Simulation summary

orthorhombic MgTi2Pt2 [Immm]
functional: hybrid DFT (HSE06)
calculated bandgap energy: 0.00 eV

triclinic ordered Al0.5In0.5GaS2Se [P1]
functional: DD-RSH-CAM
calculated bandgap energy: 2.17 eV

tetragonal CoCu8 [I4/mmm]
functional: hybrid DFT (HSE06)
calculated bandgap energy: 0.00 eV

tetragonal Rh5Ni [P4/mmm], +2% [001] uniaxial strain, lateral dimensions fixed
functional: hybrid DFT (HSE06)
calculated bandgap energy: 0.00 eV